Calculated properties

Zr₂AuAg (Cmmm, no. 65) was studied in PBEsol, where its volume equals 18.9 Å³/atom. Within PBEsol, CaSnSe₂ (R3̄m, no. 166) (remark: without LO-TO splitting) is found to have a top optical phonon of 203 cm-1.